Simulation summary

amorphous In-Ga-Zn oxide (In:Ga:Zn = 2:1:3), O atom (bonded to 2 In and 1 Zn; to 2 In and 2 Zn without the defect; 3.88 Å from the defect) at interstitial H (charge -1; as a hydroxyl; nearest metals Ga at 2.4 Å, Zn at 2.5 Å, Zn at 2.5 Å, In at 2.5 Å and Zn at 2.6 Å) / DFT (r2SCAN) (remark: such values missed their lab check; a learned potential made the glass; it may ionize in a larger cell; metals trap two of the electrons, and in HSE06 such forms are almost never as stable as charge +1; includes a lasting rearrangement of the glass; the sign means little, as η is near 1) / electric quadrupole coupling constant C_Q of the O-17 nucleus 3.29 MHz / EFG asymmetry parameter η 1
Zr at the metal/ceramic-type coincidence boundary joining Cu(111) to the Si-terminated (111) face of 3C-SiC, one solute atom per 0.72 nm², matched at 13:9 surface cells, rotated by 13.9°, SiC strained by -1.4% and -1.4% / DFT (PBEsol) (remark: the same calculation in r2SCAN missed its lab check; an idealized interface, with no sites tried inside the SiC; the conductor would break within itself first) / solute-induced change in the work of separation per solute atom in the Rice-Wang model, solute on the Cu side after fracture (negative = embrittling) 0.70 eV
Pca2_1 HfO₂:(Al,Sc) with 6.25% Al and 6.25% Sc on the cation sublattice and 3.12% charge-compensating V_O on the O sublattice, stress-free, one quasi-random Hf28Al2Sc2O62 cell / DFT (PBEsol) (remark: not checked against measurements) / lattice parameter a 5.184 Å / b lattice parameter 5.019 Å / unit-cell edge c 5.039 Å
freestanding (001)-oriented rutile GeO₂ (P42/mnm) film 10 cation layers thick, bare / r2SCAN+rVV10 (remark: not checked against measurements; the k-mesh can miss a band edge) / two-surface average ionization energy (IE) 7.19 eV / E_vac − E_CBM averaged over both faces 5.81 eV / calculated band-gap energy (counting any surface states) 1.38 eV
Mo2N (space group I41/amd), dissolved Cu, rich limits set by the pure elements or spontaneous vacancies, ignoring other compounds / PBEsol on r2SCAN geometries (remark: the same calculation in r2SCAN missed its lab check; the host's order may not be its lowest; the perfect host can distort, which makes this less sure; may not be converged with the cell's size; this route is in doubt) / activation energy for Mo-vacancy-mediated diffusion at equilibrium under Mo-rich conditions, referenced to the most stable site 3.24 eV / activation energy for Mo-vacancy-mediated diffusion at equilibrium under N-rich conditions, referenced to the most stable site 2.95 eV
F₂ on fluorinated β-phase Ga₂O₃(010) with terminal and bridging F densities of 2.9 and 8.7 nm⁻², coverage 0.73 per nm², intact / rev-vdW-DF2//r2SCAN+rVV10 (remark: not checked against measurements; the surface is metastable, as it has a lower form; at best metastable, as a reacted form is lower in r2SCAN+rVV10) / adsorption energy, defined as E(adsorbate/surface) − E(surface) − E(free adsorbate) -0.26 eV
gas-phase ion-pair formation e⁻ + Al(tBu)Cl2 → AlCl2⁻ + tBu⁺ + e⁻ / ωB97M-V//ωB97X-D3(BJ) (remark: not checked against measurements) / thermochemical threshold at 0 K 7.27 eV
α-cristobalite SiO2(101) with 2.4 OSiMe3 and 2.4 OH per nm², surface C atom (bonded to 3 H, and to F of the adsorbate; 0.9 Å below the adsorbate-free surface's top heavy atom) beside reacted XeF2 (split into Xe (with no bond to the surface), F (on Si) and CH3F (with CH3 from the slab, with no bond to the surface)), coverage 0.61 per nm² / r2SCAN+rVV10 (remark: one of several forms of this termination; other products may be lower) / d(C–H) 1.09 Å / surface–adsorbate C–F bond length 1.41 Å
*CHCHCHCC + *O → *CCHCHCC + *OH on Ru(10-11) / optB88-vdW//rev-vdW-DF2 (remark: not checked against measurements) / energy of reaction with all species adsorbed separately 0.33 eV
elementary step CH₃CH* + * → CH₃* + CH* on Ir(211) / rev-vdW-DF2 (remark: this method missed its lab check) / Ea from the adsorbed reactant 0.97 eV
gaseous Ru(PhEt)⁺, doublet, cation of: (ethylbenzene)ruthenium / ωB97X-D3(BJ) / shortest centre–ligand Ru–C bond distance 2.152 Å / longest Ru(center)–C(ligand) distance 2.262 Å
SiFClI₂ → SiClI₂ + F (gas phase) / r2SCAN-D4//ωB97X-D3(BJ) (remark: not checked against measurements) / BDE at 0 K 6.12 eV
polar Pca2₁ ZrO₂ with cation-site fractions of 3.12% Y and 3.12% V, stress-free, one quasi-random Zr30YVO64 cell / r2SCAN+rVV10 / O effective coordination number 3.3 / mean bond distance of O to its bonded neighbours 2.127 Å
amorphous indium gallium zinc oxide with an atomic ratio of In:Ga:Zn = 5:1:3, In atom (bonded to 5 O; 3.50 Å from the defect) at an O vacancy (charge +2; the missing O was bonded to 2 In and 1 Zn; nearest metals Zn at 2.0 Å, In at 2.4 Å, In at 2.5 Å, In at 3.4 Å and In at 3.5 Å) / DFT (r2SCAN) (remark: such values missed their lab check, which had only other elements; a learned potential made the glass) / ¹¹⁵In quadrupolar coupling constant C_Q -299 MHz / EFG asymmetry parameter η 0.31
gas-phase ion-pair formation e⁻ + HfF4(OMe2) → HfF3(OMe2)⁺ + F⁻ + e⁻ / r2SCAN-D4//ωB97X-D3(BJ) (remark: not checked against measurements) / thermochemical threshold at 0 K 9.34 eV
freestanding anatase-phase (I41/amd) TiO₂ nanosheet with (100) faces and 8 cation layers, 2×1 cell, with 4 × (O replaced by NH) on each face per 72 Å² cell / LDA on r2SCAN+rVV10 geometries (remark: not checked against measurements) / surface energy γ (mean of both faces, relative to the crystal and free NH3 and H2O at 0 K) 1.67 J/m^2 / ΔE per O → NH substitution vs. the bare slab (NH₃ in, H₂O out, negative if favorable) 0.852 eV